monoclinic SnGeSe2 in Cm
functional: DFT-HSE06
calculated minimum vertical gap between the valence and conduction bands: 0.50 eV